Experimentally, InN (F-43m) has a = 4.98 Å (3C, 298 K) and a density of 6.97 g/cm³ (cubic, X-ray). We ran GGA-PBEsol on InN (F-43m) and found that its lattice constant a is 4.989 Å, its density is 6.891 g/cm³, its mean distance to the nearest neighbour is 2.160 Å and its mean distance from N to its 4 nearest neighbours is 2.160 Å.
Measurements on unstrained BaAl4 (BaAl4 type, I4/mmm) find a = 4.566 Å. When BaAl4 (I4/mmm) (under +1.5% of biaxial strain in the (001) plane) is calculated with DFT-LDA, the lattice constant a is 4.544 Å and the lattice constant c is 11.08 Å.
When Sc₂Nb₂AuAg (Cm, no. 8) is calculated with GGA-PBE, the lattice constant a is 13.04 Å, the lattice constant b is 3.026 Å, the lattice constant c is 6.031 Å, the density is 8.326 g/cm³, the mean distance to the nearest neighbour is 2.965 Å and the β of the conventional cell is 103.4 °.
Measurements on WTe2 (orthorhombic, Pmn21) find a density of 9.49 g/cm³. We ran rev-vdW-DF2 on tungsten ditelluride (WTe₂) (R3m, no. 160) and found that its lattice constant a is 3.541 Å, its lattice constant c is 21.29 Å, its density is 9.465 g/cm³, its mean distance to the nearest neighbour is 2.737 Å and its mean distance from Te to its 3 nearest neighbours is 2.737 Å.
When a Bi_Si center in WSiC₂ (P6₃mc, no. 186) (x_Bi = 12.5%) is calculated with GGA-PBE, the lattice constant a is 3.142 Å, the lattice constant c is 11.43 Å, the mean distance from the doped site to its 4 nearest neighbours is 2.284 Å and the change in volume per atom is 3.617 %.
When Zr₃Se₄Te₂ (P3m1, no. 156) is calculated with rVV10, the lattice constant a is 3.880 Å and the lattice constant c is 19.21 Å.
When Fe₃CoNi₈ (Pmmm, no. 47) is calculated with GGA-PBEsol, the lattice constant a is 3.472 Å, the lattice constant b is 3.512 Å and the lattice constant c is 10.40 Å.
When ordered GeS₀.₅Te₀.₅ (Cm, no. 8) is calculated with GGA-PBEsol, the lattice constant a is 7.202 Å, the lattice constant b is 3.971 Å and the lattice constant c is 6.838 Å.
When a Sb_Se center in MoSeTe (P-3m1, no. 164) (1 out of 8) is calculated with rev-vdW-DF2, the lattice constant a is 3.438 Å, the lattice constant c is 13.45 Å, the mean distance from the doped site to its 3 nearest neighbours is 2.737 Å and the change in volume per atom is 0.364 %.
We ran GGA-PBEsol on CuRh₂S₄ (I4₁/amd, no. 141) and found that its lattice constant a is 6.875 Å and its lattice constant c is 9.722 Å.
When an As_Se center (site 1 of 3) in ordered MoSe₁.₅Te₀.₅ (Pmm2, no. 25) (x_As = 8.33%) is calculated with PBE+D3(BJ), the lattice constant a is 3.346 Å, the lattice constant b is 12.75 Å, the lattice constant c is 5.786 Å, the mean distance from the doped site to its 3 nearest neighbours is 2.537 Å and the change in volume per atom is -1.518 %.
When Si substituting for Ge (site 3 of 3) in a sheet of GeP (1 in 18) is calculated with GGA-PBEsol, the lattice constant a is 3.610 Å, the lattice constant b is 21.13 Å, the height between the outermost atoms is 4.969 Å, the mean distance from the doped site to its 4 nearest neighbours is 2.308 Å and the change in area per atom is -0.322 %.
We ran rev-vdW-DF2 on Br substituting for Se (next to 3 Ta) in TaWSe2Te2 (P3m1) (under +2% of biaxial strain in the (0001) plane, 1 in 8) and found that its lattice constant a is 3.557 Å, its lattice constant c is 13.48 Å, its mean distance from the doped site to its 3 nearest neighbours is 2.760 Å and its change in volume per atom is 0.275 %.
We ran GGA-PBE on Mg₂CdO₃ (Immm, no. 71) and found that its lattice constant a is 3.118 Å, its lattice constant b is 4.502 Å, its lattice constant c is 9.484 Å, its density is 5.214 g/cm³, its mean distance to the nearest neighbour is 2.134 Å and its shortest distance between two atoms is 2.080 Å.
Experiment gives KTaO3 (Pm-3m) a = 3.989 Å (single crystal). When KTaO3 (Pm-3m) is calculated with r²SCAN, the lattice constant a is 3.996 Å.
When VNbC₂ (P-6m2, no. 187) is calculated with GGA-PBEsol, the lattice constant a is 2.933 Å and the lattice constant c is 5.487 Å.
We ran GGA-PBEsol on Mg substituting for Li in LiInO2 (I41/amd) (25% Mg) and found that its lattice constant a is 4.440 Å, its lattice constant c is 9.032 Å, its mean distance from the doped site to its 4 nearest neighbours is 2.135 Å and its change in volume per atom is 2.020 %.
When a vanadium substitutional on Ti in TiMoTe₄ (P-6m2, no. 187) (x_V = 11.1%) is calculated with rVV10, the lattice constant a is 3.690 Å, the lattice constant c is 13.90 Å, the mean distance from the doped site to its 6 nearest neighbours is 2.761 Å and the change in volume per atom is -0.496 %.
We ran PBE+D3(BJ) on NbWS₂Se₂ (Cm, no. 8) and found that its lattice constant a is 12.27 Å, its lattice constant b is 3.291 Å, its lattice constant c is 5.713 Å, its density is 7.274 g/cm³, its mean distance to the nearest neighbour is 2.460 Å and its β of the conventional cell is 99.09 °.
We ran GGA-PBE on ordered Cd₀.₂₅Zn₀.₇₅O (P3m1, no. 156) and found that its lattice constant a is 3.348 Å, its lattice constant c is 11.01 Å, its density is 5.788 g/cm³, its mean distance to the nearest neighbour is 2.013 Å and its shortest distance between two atoms is 1.971 Å.
We ran rev-vdW-DF2 on FeNbSe₄ (P-6m2, no. 187) and found that its lattice constant a is 3.391 Å and its lattice constant c is 12.22 Å.
We ran r2SCAN+D3(BJ) on PbHgTe2 (R3m) and found that its lattice constant a is 4.566 Å, its lattice constant c is 25.42 Å, its density is 7.195 g/cm³, its mean distance to the nearest neighbour is 2.891 Å and its mean spacing of the layers is 8.473 Å.
We ran GGA-PBEsol on zinc-blende Si₀.₅Sn₀.₅ and found that its lattice constant a is 5.993 Å.
When an In_Si center in ordered Si₀.₂₅Ge₀.₇₅O₂ (C2, no. 5) (1 out of 4) is calculated with GGA-PBEsol, the lattice constant a is 7.116 Å, the lattice constant b is 7.083 Å, the lattice constant c is 7.146 Å, the mean distance from the doped site to its 4 nearest neighbours is 2.021 Å and the change in volume per atom is 1.838 %.